First-principles data

We ran DFT-r2SCAN on TiNiRhAu (Pmmm) and found that its Ti 3d contribution to N(EF) in states per eV per Ti atom is 0.31, its Ni 3d contribution to N(EF) in states per eV per Ni atom is 0.092, its Rh 4d contribution to N(EF) in states per eV per Rh atom is 0.057 and its Au 5d contribution to N(EF) in states per eV per Au atom is 0.023.
When CuGaSe2 (P3m1) is calculated with DFT-r2SCAN, the Cu 3d contribution to N(EF) in states per eV per Cu atom is 0.20, the Ga 4s contribution to N(EF) in states per eV per Ga atom is 0.037, the Ga 4p contribution to N(EF) in states per eV per Ga atom is 0.030 and the Se 4p contribution to N(EF) in states per eV per Se atom is 0.13.
When Ti3CrNi12 (P4/mmm) is calculated with DFT-r2SCAN, the Ti 3d contribution to N(EF) in states per eV per Ti atom is 0.24, the Cr 3d contribution to N(EF) in states per eV per Cr atom is 3.03 and the Ni 3d contribution to N(EF) in states per eV per Ni atom is 0.39.
We ran DFT-r2SCAN on Sc₄CoPt (C2/c) and found that its Sc 3d contribution to N(EF) in states per eV per Sc atom is 0.86, its Co 3d contribution to N(EF) in states per eV per Co atom is 0.31 and its Pt 5d contribution to N(EF) in states per eV per Pt atom is 0.13.
When Hf₅Si₃ (I4/mcm) is calculated with DFT-r2SCAN, the Hf 5d contribution to N(EF) in states per eV per Hf atom is 1.27 and the Si 3p contribution to N(EF) in states per eV per Si atom is 0.19.
We ran r²SCAN+rVV10 on Sc₃Sb₂Te (Immm) and found that its Sc 3d contribution to N(EF) in states per eV per Sc atom is 0.63, its Sb 5s contribution to N(EF) in states per eV per Sb atom is 0.003, its Sb 5p contribution to N(EF) in states per eV per Sb atom is 0.070, its Te 5s contribution to N(EF) in states per eV per Te atom is 0.003 and its Te 5p contribution to N(EF) in states per eV per Te atom is 0.057.
When MgNiPt₆ (P4/mmm) is calculated with DFT-r2SCAN, the Ni 3d contribution to N(EF) in states per eV per Ni atom is 1.29 and the Pt 5d contribution to N(EF) in states per eV per Pt atom is 0.85.
We ran DFT-r2SCAN on RbMg₄Tl₅ (P4/mmm) and found that its Tl 6s contribution to N(EF) in states per eV per Tl atom is 0.069 and its Tl 6p contribution to N(EF) in states per eV per Tl atom is 0.50.
When VNi₁₅Sb₄ (P4/mmm) is calculated with DFT-r2SCAN, the V 3d contribution to N(EF) in states per eV per V atom is 1.25, the Ni 3d contribution to N(EF) in states per eV per Ni atom is 0.81, the Sb 5s contribution to N(EF) in states per eV per Sb atom is 0.022 and the Sb 5p contribution to N(EF) in states per eV per Sb atom is 0.55.
When SrPd₄Si (Pmma) is calculated with DFT-r2SCAN, the Sr 4d contribution to N(EF) in states per eV per Sr atom is 0.35, the Pd 4d contribution to N(EF) in states per eV per Pd atom is 0.17 and the Si 3p contribution to N(EF) in states per eV per Si atom is 0.25.
When Li₂AgIn (F4̄3m) is calculated with DFT-r2SCAN, the Ag 4d contribution to N(EF) in states per eV per Ag atom is 0.058, the In 5s contribution to N(EF) in states per eV per In atom is 0.055 and the In 5p contribution to N(EF) in states per eV per In atom is 0.86.
When CaPtGa₂ (Cmcm) is calculated with DFT-r2SCAN, the Ca 3d contribution to N(EF) in states per eV per Ca atom is 0.34, the Pt 5d contribution to N(EF) in states per eV per Pt atom is 0.23, the Ga 4s contribution to N(EF) in states per eV per Ga atom is 0.055 and the Ga 4p contribution to N(EF) in states per eV per Ga atom is 0.43.